RbPbF₃ [No. 62]
functional: r²SCAN
average volume per atom: 19.5 Å3/atom